DFT results

At the r2SCAN+rVV10 level, K2Se3Si [C2/m, monoclinic] shows an atomic volume of 30.1 A^3/atom.
At the r²SCAN level, Al8Sc3Zr [R3m, rhombohedral] shows a mean atoms-in-molecules (AIM) charge on Sc of 1.36 e, a mean atoms-in-molecules (AIM) charge on Zr of 0.93 e and a mean atoms-in-molecules (AIM) charge on Al of -0.63 e.
At the r2SCAN+rVV10 shifted to the HSE06 gap level, AsP2Sr3 [P-62m, hexagonal] shows a no(589 nm) of 2.76 and a refractive index for 589 nm light polarised parallel to the c-axis of 3.83.
At the r²SCAN level, BIn2NZr4 [P-3m1, trigonal] shows a per-atom electron population of the occupied Zr(4d) states of 2.8, a centre of gravity of the occupied Zr 4d states with respect to the Fermi energy of -2.15 eV, a per-atom electron population of the occupied In(5s) states of 1.2, a centre of gravity of the occupied In 5s states with respect to the Fermi energy of -5.23 eV, a per-atom electron population of the occupied In(5p) states of 2.2 and a centre of gravity of the occupied In 5p states with respect to the Fermi energy of -2.21 eV.
At the r²SCAN level, RuS4Y6 [Cmcm, orthorhombic] shows a mean atoms-in-molecules (AIM) charge on Y of 1.59 e, a mean atoms-in-molecules (AIM) charge on Ru of -2.98 e and a mean atoms-in-molecules (AIM) charge on S of -1.65 e.
At the r²SCAN level, GeIn3La3Rh2 [P-62m, hexagonal] shows a L* value of 79, a CIELAB a* of 1, a colour coordinate b* of 1 and a C* value in CIELAB color space of 2.
According to r²SCAN, CaIrRuSi2 [I-4m2, tetragonal] has a shear modulus G of 85.2 GPa, a Young's modulus E of 212 GPa, a Poisson's ratio of 0.24, a crystallographic density Dx of 7.71 g/cm^3, an inverse volume compressibility of 135 GPa and a universal anisotropic index of 0.35.
At the r²SCAN level, In2Mg6Pt [P-62m, hexagonal] shows a platinum 5d density of states at the Fermi energy per eV per platinum atom of 0.13, an indium 5s density of states at the Fermi energy per eV per indium atom of 0.051 and an indium 5p density of states at the Fermi energy per eV per indium atom of 0.66.